DFT-r2SCAN predicts that intermetallic TiNb (P4/nmm) has a ρλ product along the least favorable axis of 8.82 ×10⁻¹⁶ Ω m².

DFT-r2SCAN predicts that intermetallic HfTa5Nb6 (Immm) has a ρλ product along the least favorable axis of 7.46 ×10⁻¹⁶ Ω m².

DFT-r2SCAN gives intermetallic V2WCr (P4/mmm) a ρλ product along the least favorable axis of 15.2 ×10⁻¹⁶ Ω m².

DFT-r2SCAN predicts that intermetallic Ca2Pd3Ga9 (C2/c) has a ρλ product along the least favorable axis of 43.9 ×10⁻¹⁶ Ω m².

DFT-r2SCAN predicts that intermetallic Co2Ni9Ga (P4/mmm) has a ρλ product along the least favorable axis of 13.9 ×10⁻¹⁶ Ω m² and a degree of transport spin polarisation of 50 %.

DFT-r2SCAN gives intermetallic TiPd3In (C2/c) a ρλ product along the least favorable axis of 30.3 ×10⁻¹⁶ Ω m².

DFT-r2SCAN gives the barium iridium antimonide BaIr2Sb2 (P21/m) a ρλ product along the least favorable axis of 49.7 ×10⁻¹⁶ Ω m².

DFT-r2SCAN predicts that Sc5HfAl6 (Immm) has a ρλ product along the least favorable axis of 26.9 ×10⁻¹⁶ Ω m².

DFT-r2SCAN predicts that Sc3ZrIn (C2/m) has a ρλ product along the least favorable axis of 46.1 ×10⁻¹⁶ Ω m² and a degree of transport spin polarisation of 14 %.

DFT-r2SCAN predicts that the scandium selenide Sc3Se4 (C2/m) has a ρλ product along the least favorable axis of 34.5 ×10⁻¹⁶ Ω m².

DFT-r2SCAN predicts that intermetallic WPt9Zn2 (P4/mmm) has a ρλ product along the least favorable axis of 27.8 ×10⁻¹⁶ Ω m².

DFT-r2SCAN gives TiNb2Mn (I4/mmm) a ρλ product along the least favorable axis of 20.9 ×10⁻¹⁶ Ω m².

DFT-r2SCAN gives Ba4PdAu3 (Pmm2) a ρλ product along the least favorable axis of 35.6 ×10⁻¹⁶ Ω m².

DFT-r2SCAN gives intermetallic CuAg4Ga2 (Cmmm) a ρλ product along the least favorable axis of 21.8 ×10⁻¹⁶ Ω m².

DFT-r2SCAN predicts that intermetallic Mg5PdAu2In2 (P4/mbm) has a ρλ product along the least favorable axis of 15.2 ×10⁻¹⁶ Ω m².

DFT-r2SCAN gives the terbium palladium antimonide TbPdSb (P63/mmc) a ρλ product along the least favorable axis of 87.9 ×10⁻¹⁶ Ω m².

DFT-r2SCAN gives intermetallic Ca3Pd8Ga (R3m) a ρλ product along the least favorable axis of 25.7 ×10⁻¹⁶ Ω m².

DFT-r2SCAN gives intermetallic LaNiRhZn (R3m) a ρλ product along the least favorable axis of 22.3 ×10⁻¹⁶ Ω m².

DFT-r2SCAN gives intermetallic Ti2PdCu3 (C2/c) a ρλ product along the least favorable axis of 13.3 ×10⁻¹⁶ Ω m².

DFT-r2SCAN predicts that Ba2PdPt4Sb3 (P-4m2) has a ρλ product along the least favorable axis of 28.9 ×10⁻¹⁶ Ω m².

DFT-r2SCAN predicts that the silver antimonide Ag11Sb3 (Amm2) has a ρλ product along the least favorable axis of 51.2 ×10⁻¹⁶ Ω m².

DFT-r2SCAN gives intermetallic V3Ni4Ga2 (P-3m1) a ρλ product along the least favorable axis of 57.0 ×10⁻¹⁶ Ω m².

DFT-r2SCAN gives PdAu (C2/m) a ρλ product along the least favorable axis of 13.9 ×10⁻¹⁶ Ω m².

DFT-r2SCAN predicts that intermetallic SrMg2Au2 (I4/mmm) has a ρλ product along the least favorable axis of 16.7 ×10⁻¹⁶ Ω m².